## pristine rhodium (111) substrate, I atom (bonded to 3 Rh of the surface; one of 3 alike) of reacted SiI4 (split into ISi (on Rh) and 3 × I (on Rh)), coverage 1.01 per nm²
RPBE ΔSCF on r²SCAN+rVV10 geometries results
remark: not checked against measurements; other products may be lower
I 3d5/2 core-electron binding energy shift (ΔCEBE) relative to I bound to Si in an isolated SiI₄ molecule once the adsorbate-free substrate's work function is added: -1.71 eV

## m-HfO₂ (100) slab in vacuum (P21/c, 7 cation layers), bare
one-shot HSE06 on r²SCAN+rVV10 orbitals and geometries results
remark: not checked against measurements; the k-mesh can miss a band edge
IE (higher-E_vac face): 8.28 eV
ionisation potential referenced to the lower of the two faces' vacuum levels: 8.04 eV
electron affinity of the surface with the higher vacuum level: 2.88 eV
electron affinity Eea of the termination with the lower vacuum energy: 2.64 eV
calculated energy band gap (counting any surface states): 5.4 eV

## vapor-phase SiH₂Cl₂ addition to MoO₂F₂ producing MoO(SiH₂ClO)ClF₂
transition-state theory with Eckart tunneling on r²SCAN-D4//ωB97X-D3(BJ) results
remark: not checked against measurements; may be far slower at low pressure
log10 rate constant (cm3 molecule-1 s-1, 100 °C, high-P limit): -21.9
log10 rate constant (cm3 molecule-1 s-1, 200 °C, high-P limit): -20.4
log10 rate constant (cm3 molecule-1 s-1, 300 °C, high-P limit): -19.5
log10 rate constant (cm3 molecule-1 s-1, 400 °C, high-P limit): -18.8

## Ce-substituted InGaZnO₄ (R3m, 11.1% of the Ga sublattice, 1.4×10²¹ cm⁻³), crystal with Ga and Zn in separate layers, periodic array of neutral dopants, at the undoped r2SCAN lattice, no spin-orbit coupling
r²SCAN results
remark: not checked against measurements; dopant states pin the Fermi level, so the carrier count is an estimate
mean energy of the third-lowest majority-spin Ce f level in the conduction band (above the valence band edge): 4.62 eV
bottom of the third-lowest majority-spin Ce f level in the conduction band (above the valence band edge): 4.61 eV
top of the third-lowest majority-spin Ce f level in the conduction band (above the valence band edge): 4.63 eV
filling of the third-lowest majority-spin Ce f level in the conduction band: 0.0 %
share on Ce of the third-lowest majority-spin Ce f level in the conduction band: 97 %

## an extra Sr atom in organosilicate glass (SiCOH) with one methyl group to each Si, charge +2, mean over cells' lowest sites
r²SCAN results
remark: this method missed its lab check; the glass is a bond-switching model
separation of the strontium atom from its closest neighbor: 2.52 Å

## gaseous InH3(py)⁻, doublet, anion of: trihydrido(pyridine)indium
ωB97X-D3(BJ) results
Hirshfeld charge of the indium atom: 0.24 e
Hirshfeld atomic charge of each terminal H bound to the In centre: -0.22 e
Hirshfeld charge on the pyridine ligand: -0.59 e
Hirshfeld spin density on In: 0.01
Hirshfeld Nα − Nβ for each terminal H on the central In: 0
Hirshfeld spin population on the pyridine ligand: 0.98

## gas-phase reaction TeCl(NHMe) → TeCl + NHMe
a collision-limit estimate on ωB97M(2)//PBE0-D3(BJ) results
remark: not checked against measurements; spin-orbit coupling is treated only roughly
log10 of an upper bound on the high-pressure rate constant in s⁻¹ at 200 °C: -6.6
log10 of an upper bound on the high-pressure rate constant in s⁻¹ at 300 °C: -2.4
log10 of an upper bound on the high-pressure rate constant in s⁻¹ at 400 °C: 0.6

## breakup of surface-bound CNH into adsorbed NH and a C adatom on the Si-terminated (011) face of IrSi (unit cell edges b < a < c)
r²SCAN+rVV10//rev-vdW-DF2 results
remark: the same calculation in rev-vdW-DF2 missed its lab check
Ea from the adsorbed reactant: 2.33 eV

## Ba-doped, O-deficient tetragonal HfO₂ (P42/nmc) with Ba on 3.12% of cation sites and compensating vacancies on 1.56% of O sites, clamped to the polar phase's (111) plane at +2% biaxial strain, in its own lowest orientation, one quasi-random Hf31BaO63 cell
r²SCAN+rVV10 results
remark: the tetragonal cell is distorted, and is tetragonal only on average
density: 10.254 g/cm^3
effective polar phonon frequency: 217 1/cm

## gas-phase reaction Ta(nBu)Cl4 → TaCl4 + nBu
PBE0-D3(BJ) results
enthalpy of bond dissociation at 298 K: 211.7 kJ/mol
entropy of reaction at 298 K and 1 bar: 200 J/(mol K)

## tetragonal (P42/nmc) ZrO2 with Al on 6.25% of the cation sites and F on 3.12% of the anion sites, stress-free, one quasi-random Zr30Al2O62F2 cell
r²SCAN+rVV10 results
average transverse effective charge Z*T of Al: 3.26 e
average transverse effective charge Z*T of Zr: 5.36 e
average transverse effective charge Z*T of O: -2.65 e
average transverse effective charge Z*T of F: -1.52 e

## amorphous MoO₃ surface bearing 4.1 OH groups per square nanometer, a model of the native oxide on Mo metal, reaction O-H* + Ru(tmm)(CO)3 → O-Ru(CO)3(tmm·H)* (Ru(tmm)(CO)3 = tricarbonyl(trimethylenemethane)ruthenium), 1.46 nm² cell
r²SCAN+rVV10 results
remark: this method missed its lab check on barriers; one patch of a glass that a learned potential made
Ea from the adsorbed state: 0.82 eV
ETS − E(separated reactants): 0.05 eV